First-principles data

[HSE06] SrCa2Te3(001) slab in Immm, 13.6-Å-thick slab: average nearest-neighbor distance = 3.157 Å, distance between the top and bottom atomic planes of the slab = 11.79 Å, closest atom–atom distance = 3.081 Å